amorphous InGaO_x (In/Ga = 1/2), In atom (with a share of the trapped electrons; neighbours O at 2.14, 2.23, 2.25 and 2.30 Å; nearest metal Ga at 2.77 Å; 2.23 Å from the defect) at an O vacancy holding one H (charge -1; as H on metal; the missing O was bonded to 3 Ga; nearest metals Ga at 1.6 Å, In at 2.2 Å, Ga at 2.3 Å, Ga at 2.9 Å and Ga at 3.4 Å) by LAK on r²SCAN geometries (remark: such values missed their lab check, which had only other elements; a learned potential made the glass; metals trap two of the electrons, and in HSE06 such forms are almost never as stable as charge +1) → C_Q (e²qQ/h) of ¹¹⁵In -217 MHz, EFG tensor asymmetry 0.57
amorphous In-Ga-Zn-O (In:Ga:Zn = 2:3:1), Ga atom (bonded to 4 O at 1.84 to 1.87 Å), pristine structure from quench run 3 by LAK on r²SCAN geometries (remark: such values missed their lab check; a learned potential made the glass) → ⁷¹Ga quadrupolar coupling constant C_Q -13.4 MHz
wurtzite BeO (P63mc), Ca substituting for Be adjacent to the Be vacancy, at the energy minimum of the migration path by r2SCAN (remark: a rival form or path lies close; not checked against measurements) → relaxation volume for q = -2, EF at the VBM 19.7 Å^3, relaxation volume ΔV_rel of the -2 charge state, Fermi energy at the conduction band edge 3.9 Å^3
tetragonal P42/nmc ZrO2 with Na substituting 6.25% of the cation sites and charge-compensating vacancies on 4.69% of the O sites, fully relaxed Zr30Na2O61 supercell, one special quasi-random structure by PBEsol (remark: the same calculation in r2SCAN+rVV10 missed its lab check) → energy difference from the polar Pca2_1 phase, E − E(Pca2_1) -51.7 meV per formula unit
cleavage of Si((CH2)3NH2)(OH)2-OSiH3 at its Si-O bond by H3PO4 in water, as a cluster model for a low-k film or a silane monolayer, 3 additional explicit water molecules, 1 M etchant, associative mechanism by ωB97M-V/C-PCM//B3LYP-D4 (remark: this method missed its lab check; in ωB97M-V/SMD it lies below a neighboring minimum, so is no barrier from that side) → activation free energy from the separated reactants to the first transition state (Si–O bond formation) at 25 °C 7.5 kJ mol⁻¹
wet chemical oxidation of the Si-Si bond of SiH2(OH)-SiH3 (Si cluster model) with aqueous H2SO5, 3 more explicit waters, c(etchant) = 1 mol/L, etchant preassembled, oxidation in multiple steps by PBE0-D3(BJ)/SMD//B3LYP-D4 (remark: this method missed its lab check; the change with temperature is unreliable) → common logarithm of the transition-state theory (TST) rate per bond per second with 1 molar pre-associated etchant at 80 °C 0.9, common logarithm of the transition-state theory (TST) rate per bond per second with 1 molar pre-associated etchant at 130 °C 1.3
MgAl2O4 in non-crystalline form, one triplet O2 molecule, bottleneck of one cell, d(center–nearest atom) = 1.03 Å in the unperturbed host, guest–host d_min = 1.90 Å for O···Al by r²SCAN on r²SCAN+rVV10 geometries (remark: not checked against measurements; a learned potential made the glass; bonds of the glass change; the search can miss sites where the gas takes an electron or reacts; for the intact gas, which may also react with the glass; the gas reacts beyond the saddle; the barrier is only a lower bound for its path; the gas is partly an ion, which semilocal DFT favours; some of the gas's spin passes to the glass; a lower path may be missing) → energy barrier for permeation from the gas phase to the highest saddle point on the most favourable path through the glass 3.45 eV, diffusion barrier (highest point on the lowest-barrier path through the glass, relative to the lowest-energy site) 2.50 eV
CH3OH* → CH2OH* + H* on Rh(211) precovered with 5.6 Cl/nm², periodic surface cell of 1.07 square nanometres by r²SCAN+rVV10//rev-vdW-DF2 (remark: the same calculation in rev-vdW-DF2 missed its lab check on clean surfaces' barriers; the barrier may be too high, as the path starts above the reactants' lowest state; the slab's lower magnetic state isn't used) → intrinsic activation energy of the surface step, from the adsorbed reactant 0.81 eV, reverse reaction barrier with respect to separately adsorbed products 0.62 eV, transition-state energy relative to that on the clean surface, both referenced to the gas phase 0.44 eV
AlSc (Pm-3m), free-standing (100) slab, 1.86 nm thick,, 11 atomic layers thick, Al-terminated top and bottom, current in the [011] direction at 300 K by RPBE on rescaled r²SCAN geometries (remark: not checked against measurements) → ballistic-limit G/W 10.4 G₀/nm, specific ballistic conductance Gb/A 0.431 ×10¹⁵ S/m², ballistic conductance per unit area normalised by its bulk value 1.11, fraction of bulk conductivity at the same constant scattering time 1.05
amorphous SiO2 with one OH group to six Si, containing one interstitial Rh atom, charge state q = 0, lowest-energy site per supercell, averaged over supercells by PBEsol on r²SCAN geometries (remark: not checked against measurements; the glass is a bond-switching model) → formation energy in the Rh-rich limit (bulk Rh reference) 3.89 eV, E_sol (ref. free Rh atom) -2.78 eV
amorphous InZnO_x (In/Zn = 1/1), O atom (of a hydroxyl; neighbours Zn at 1.90 Å (which has 4 O), Zn at 2.03 Å (4 O), In at 2.35 Å (5 O); H at 1.002 Å; 1.0 Å from the defect) at interstitial H (charge +1; as a hydroxyl; nearest metals Zn at 2.5 Å, Zn at 2.5 Å, In at 2.7 Å, In at 3.0 Å and In at 3.0 Å) by LAK on r²SCAN geometries (remark: such values missed their lab check; a learned potential made the glass) → NQCC C_Q for ¹⁷O -4.51 MHz, EFG tensor asymmetry 0.09
anatase TiO2 supercell of 24 formula units with 2 Ti replaced by In and 1 O vacancy, fully optimized lattice, most stable atomic arrangement found by LDA (remark: the same calculation in r2SCAN+rVV10 missed its lab check; the rutile cell can't hold a distortion that may lower it; these methods wrongly put other TiO2 phases below rutile) → energy relative to rutile -19.7 meV per formula unit
surface reaction of Cu(1-dimethylamino-2-propoxide)2*, Cu(dmap)2* → Cu(CH3N(CH3)CH2C(CH3)O)(dmap)* + H*, on Al-terminated θ-CuAl2(001) with 2.7 C2H5 per nm² already adsorbed, 1.83 nm² cell, dmap: 1-dimethylamino-2-propoxide by RPBE//rev-vdW-DF2 (remark: the surface itself rearranges; an adsorbed state may be short-lived; further bonds break past the saddle) → intrinsic activation energy of the surface step, from the adsorbed reactant 1.45 eV
missing O atom with added N near the Al2O3-on-As-terminated-In0.5Ga0.5As(001) interface, located 1.0 Å into the amorphous Al2O3 film from interface 1, the upper As-terminated (001) In0.5Ga0.5As surface by TASK (remark: one site in one model; one charge is only metastable; the same calculation in HSE06 missed its lab check) → ε(+1/0) − E_VBM, In0.5Ga0.5As -0.17 eV, ε(+1/-1) − E_VBM, In0.5Ga0.5As -0.29 eV, ε(0/-1) − E_VBM, In0.5Ga0.5As -0.41 eV
amorphous In-Ga-Zn-O (In:Ga:Zn = 4:1:1), Ga atom (bonded to 4 O; 3.65 Å from the defect) at interstitial H (charge -1; as H on metal; nearest metals Zn at 1.8 Å, In at 1.8 Å, Zn at 3.2 Å, Ga at 3.4 Å and Ga at 3.7 Å) by LAK on r²SCAN geometries (remark: such values missed their lab check; a learned potential made the glass; usually not the lowest form at this charge; includes a lasting rearrangement of the glass) → ⁷¹Ga quadrupolar coupling constant C_Q 16.3 MHz
amorphous In-Ga-Zn-O (In:Ga:Zn = 1:2:1), Zn atom (bonded to 3 O and 1 H; to 4 O without the defect; 1.78 Å from the defect) at an O vacancy holding one H (charge +1; as H on metal; the missing O was bonded to 1 In, 1 Ga and 1 Zn; nearest metals Zn at 2.0 Å, Ga at 2.0 Å, In at 2.9 Å, Ga at 3.1 Å and Ga at 3.2 Å) by r2SCAN (remark: such values missed their lab check; a learned potential made the glass) → QCC C_Q for Zn-67 16.6 MHz, EFG tensor asymmetry 0.76
wet-etch step in which aqueous H2F3⁻ breaks the Si-O bond of the SiGe oxide model Si(OH)3-OGe(OH)3, 3 additional explicit water molecules, 1 M etchant, associative mechanism by PBE0-D3(BJ)/SMD//B3LYP-D4 (remark: this method missed its lab check; in ωB97M-V/SMD it lies below a neighboring minimum, so is no barrier from that side) → G_rel of the 2nd TS (H transfer, 25 °C, reference: reactants at infinite separation) 17.1 kJ mol⁻¹, Gibbs energy of the third activated complex (breaking of the Si-O bond and transfer of H) minus that of the separated reactants at 25 °C 21.9 kJ mol⁻¹
Mg3CdTe4 (P-43m), Au on Mg's site, an ordered alloy by HSE06 → upper limit of the stable charge-state range 1 e, lowest stable charge state -1 e
CH2 adsorbed on Ir(111) precovered with 2.5 Me-amd per nm², 1.61 nm² cell, Me-amd: N,N'-dimethylacetamidinate by RPBE//rev-vdW-DF2 (remark: the same calculation in rev-vdW-DF2 missed its lab check on clean surfaces) → ΔE_form (ref. CH4(g) and H2(g)) 1.18 eV
SiO2 on Si0.75Ge0.25(110) strained to Si, Si dangling bond (backed by three Si, a centre of the Pb family) near the interface, 0.9 Å into the Si0.75Ge0.25 from interface 1, total charge 0, reaction: Si• + H2 → Si-H + H by LC-ωPBE (remark: one path at one site in one model; the same calculation in HSE06 missed its lab check) → reaction energy at infinite separation of reactants and products 0.96 eV
bare θ-TaN(0001), ending in Ta, ordered monolayer of the phosphonic acid C12H27O3P (R-PO(OH)2 → RPO3H* + ½ H2, R = dodecyl), 3.36 molecules per nm², 1 per cell by BEEF-vdW on rev-vdW-DF2 geometries (remark: this kind of calculation missed its lab check; such changes were mostly too negative; a packing that reacted further is lower, so the layer may not last) → work function shift ΔΦ on coating -2.93 eV
product complex of the gas-phase protolysis Ti(N(CH3)2)3Cp + HCOOH → Ti(N(CH3)2)2(HCOO)Cp + HN(CH3)2, spin-zero state by r²SCAN-D4//ωB97X-D3(BJ) (remark: not checked against measurements) → 298 K enthalpy referenced to the isolated reactants -103.4 kJ mol⁻¹
amorphous In-Zn oxide (In:Zn = 1:2), O atom (bonded to 1 In and 3 Zn; 2.86 Å from the defect) at an O vacancy (charge 0; the missing O was bonded to 2 In and 2 Zn; nearest metals Zn at 1.5 Å, Zn at 1.6 Å, In at 2.3 Å, In at 2.6 Å and Zn at 2.9 Å) by r2SCAN (remark: such values missed their lab check; a learned potential made the glass) → NQCC C_Q for ¹⁷O -2.50 MHz, EFG tensor asymmetry 0.77
bilayer of SnSSe (S-Sn-Se from the bottom) on SnSSe (Se-Sn-S from the bottom) sliding from AcB CaB to AcB AbC stacking, sites labeled bottom to top, uppercase for anions and lowercase for cations by LDA (remark: the same calculation in r2SCAN+rVV10 missed its lab check) → Frenkel–Kontorova soliton width for a shear wall 2.92 nm